Calculated properties

| Crystal | Space group | System | Theory | Remark | ΔE<sub>form</sub> (-2% biaxial strain, (001) plane, q = 0) [meV] |
|---|---|---|---|---|---|
| monoclinic ZrO<sub>2</sub> | - | Cl-on-O substitution next to a Ga-on-Zr substitution (Cl<sub>O</sub>–Ga<sub>Zr</sub>), lowest formation energy configuration for each q | HSE | it may have changed its form; not checked against measurements | -36 |
| rhombohedral LaAlO3 | R-3c | Ca on La's site next to Ca on La's site, in its lowest form at each charge | HSE | rough, as the host's stress is far from linear; it may have changed its form; not checked against measurements | -152 |